When aluminum-site palladium in wurtzite AlN (#186) (charge 0, spin 3/2, about C3v symmetry, nucleus: Al with 4 N at 1.89 to 1.91 Å, 4.98 Å from the atom with the most spin) is calculated with PBEsol on HSE06 geometries, the quadrupole coupling eQVzz/h of ²⁷Al is 2.32 MHz and the net spin on the atom (in its Voronoi cell) is 0.004 electrons. We ran r²SCAN on HSE06 geometries on the nitrogen–hafnium complex (N$_\text{O}$–Hf$_\text{Al}$) in theta-Al$_2$O$_3$ (charge -1, spin 1/2, on the Al site with 6 O at a mean 1.93 Å and the O site with 4 Al at a mean 1.93 Å, about Cs symmetry, nucleus: Al with 6 O at 1.80 to 1.97 Å, 3.06 Å from the atom with the most spin, mean of 2 alike) and found that its quadrupole coupling eQVzz/h of ²⁷Al is -4.64 MHz and its net spin on the atom (in its Voronoi cell) is 0.010 electrons.